Task: estimate the r2SCAN result for ScCr₂B₄ (Immm).
Answer: G 192 GPa and Young's modulus of elasticity 419 GPa

Q: What does r²SCAN+rVV10 give for CsCl-type SrS?
A: The G is 26 GPa and the Young's modulus of elasticity is 69 GPa.

Task: estimate the r2SCAN result for NaIn₂AlF₆ (Fm3̄m).
Answer: G 11.6 GPa

Task: estimate the PBE result for MoAl₅ (P6₃22).
Answer: G 95.1 GPa and Young's modulus of elasticity 226 GPa

Q: What does PBE give for marcasite-type RuAs₂ (Pnnm)?
A: The G is 106.1 GPa and the Young's modulus of elasticity is 258 GPa.

Task: estimate the r2SCAN result for LiEuSb (P63/mmc).
Answer: G 32 GPa and Young's modulus of elasticity 74 GPa

Task: estimate the r²SCAN+rVV10 result for GaOF (Pmmn).
Answer: G 56 GPa and Young's modulus of elasticity 136 GPa

Q: What does r2SCAN give for Cr₂GaC MAX phase (non-spin-polarized)?
A: The G is 136 GPa and the Young's modulus of elasticity is 333 GPa.

Task: estimate the r2SCAN result for RbAlMo₂O₈ (P3̄).
Answer: G 21.8 GPa and Young's modulus of elasticity 46 GPa

Task: estimate the r2SCAN result for SrVTcB₆ (Imm2).
Answer: G 157 GPa and Young's modulus of elasticity 378 GPa

Q: What does r2SCAN give for NaCaScO₃ (C2)?
A: The G is 83.6 GPa and the Young's modulus of elasticity is 204 GPa.

Task: estimate the r2SCAN result for CoZnGe (Pnma).
Answer: G 39 GPa and Young's modulus of elasticity 107 GPa

Task: estimate the r2SCAN result for La₄GdS₄Cl (C2/m).
Answer: G 36 GPa and Young's modulus of elasticity 93 GPa

Q: What does r2SCAN give for CaMn₂Bi₂ (P3̄m1)?
A: The G is 23.3 GPa and the Young's modulus of elasticity is 59 GPa.

Task: estimate the r2SCAN result for Li2Gd2InSn (P-4m2).
Answer: G 20 GPa and Young's modulus of elasticity 52 GPa

Q: What does r²SCAN+rVV10 give for Cs2RbScBr6 (Fm-3m)?
A: The G is 6 GPa and the Young's modulus of elasticity is 15 GPa.

Task: estimate the r2SCAN result for OsSi (Pm3̄m).
Answer: G 142 GPa and Young's modulus of elasticity 372 GPa

Task: estimate the PBE result for Er₄Mg₃In (Im3̄m) (non-spin-polarized).
Answer: G 24 GPa and Young's modulus of elasticity 62 GPa

Task: estimate the r2SCAN result for W₂Re₄B₃ (Ibam).
Answer: G 179 GPa and Young's modulus of elasticity 465 GPa

Task: estimate the r²SCAN+U result for MoO(PO4) (P4/n).
Answer: G 47 GPa and Young's modulus of elasticity 109 GPa

Q: What does r2SCAN give for cubic BaRuO₃ (non-spin-polarized)?
A: The G is 35.2 GPa and the Young's modulus of elasticity is 99.4 GPa.

Q: What does r²SCAN+rVV10 give for layered antiperovskite Na₄OI₂?
A: The G is 15 GPa and the Young's modulus of elasticity is 39 GPa.

Task: estimate the r2SCAN result for EuRe₂ (P6₃/mmc).
Answer: G 30 GPa and Young's modulus of elasticity 86 GPa

Task: estimate the r2SCAN result for NaCu4As2 (R-3m).
Answer: G 22 GPa and Young's modulus of elasticity 59 GPa